We ran LDA on ordered MgGe0.5Si0.5N2 (Pc, no. 7) (uniaxially strained by -1% along [100]) and found that its CBM effective mass is 0.32 m_0.
We ran rev-vdW-DF2 on ReSeTe (R3m) and found that its E_form is 0.10 eV/atom.